formula & symmetry & system & theory & remark & result \\
\hline
In1 Pb3 Zr5 & P6₃/mcm, No. 193 & r2SCAN structure & r2SCAN + Boltzmann transport with a constant mean free path & this method missed its lab check; the bands' parts of the mean Hall coefficient nearly cancel, so unequal scattering could change even its sign; so anisotropic that a polycrystal's value can lie far from the mean & apparent charge-carrier density from the modulus of the mean Hall constant at 295 K 2.15 ×10²² cm⁻³; Hall mobility μH at 295 K per nanometer of mean free path 1.18 cm²/(V s) \\
non-crystalline InGaZnO₄ formed by cooling at 3 kelvin per picosecond & - & In atom (bonded to 6 O; 3.91 Å from the defect) at an O vacancy (charge +2; the missing O was bonded to 1 In, 1 Ga and 1 Zn; nearest metals Zn at 2.3 Å, Zn at 2.8 Å, Ga at 3.0 Å, Ga at 3.0 Å and In at 3.2 Å) & LAK on r2SCAN geometries & such values missed their lab check, which had only other elements; a learned potential made the glass & nuclear quadrupole interaction constant C_Q(¹¹⁵In) 198 MHz \\
monoclinic hafnium oxide & - & vacant O lattice site, threefold O site, neutral & HSE06 & a lower structure may have been missed; this charge state may not be the stable one & d(vacancy–Hf) for the closest Hf 1.96 Å; vacancy–Hf distance (2nd nearest Hf atom) 2.02 Å; distance from the vacancy to the 3rd nearest Hf atom 2.12 Å; d(vacancy–O) for the closest O 2.46 Å; vacancy–O distance (2nd nearest O atom) 2.51 Å \\
NiSi₂/AlN/NiSi₂ stack in short circuit ((0001)-oriented wurtzite film, Si-terminated (001) electrodes) & - & 8 cation planes thick, fluorite-type NiSi2 strained to fit the film, abrupt single-domain model & HSE06 band edges on the r2SCAN+rVV10 line-up & this method missed its lab check; an electrode reconstructed & EC − EF at the interface that the polarisation points away from 1.64 eV; electron injection barrier at the electrode to which the polarization points 2.39 eV; Schottky barrier for holes ΦBp (P away from the contact) 4.06 eV; hole Schottky barrier height with polarization pointing toward the interface 3.31 eV \\